Simulation summary

[SevenNet-l3i5+D3(BJ) (machine-learned potential)] Sr2ZrTiO6 (Amm2): lowest zone-center optical phonon frequency (negative if imaginary) = 68.39 cm⁻¹
[r²SCAN] TaW2Mo2 (C2/m), (001) biaxial strain, ε = +1.6%: length of lattice vector a = 13.36 Å, b-axis lattice constant = 4.565 Å, c-axis lattice parameter = 2.731 Å, volumetric mass density = 14.92 g cm⁻³, mean NN distance = 2.731 Å, shortest Mo nearest-neighbour distance = 2.731 Å